the reaction Ni(CH2CHCH2)Cp(g) + 13 AlH(CH3)2(g) → NiAl3(s) + Al(CH2CHCH2)(CH3)2(g) + AlCp(g) + 8 Al(CH3)3(g) + 13/2 H2(g) / CCSD(T) with measured sublimation enthalpies and rev-vdW-DF2's formation energy of the solid / reaction enthalpy at 298 K: -6.65 eV